formula  symmetry  system  method  IP [eV]
Ca$_2$InRhO$_6$ (001)  #14  outermost layer O, subsurface O, InRh, O, O and O, from the bulk band edges  r2SCAN  5.6
Ca$_3$Si$_8$P$_{14}$ (010)  #14  outermost layer 3 P, subsurface 3 Si, from the bulk band edges  r2SCAN  5.2
chalcopyrite MgSiAs2  I-42d  (101) surface, ending in half a plane of As over Mg, from the bulk band edges  HSE06  5.0
copper tungstate (221)  #2  outermost layer half a layer of O, subsurface half a layer of O and CuO, from the bulk band edges  r2SCAN  7.6